DFT results

YNi2RuB (P4/mmm, #123) / r2SCAN / resistivity–mean free path product along the worst axis 59.7 ×10⁻¹⁶ Ω m²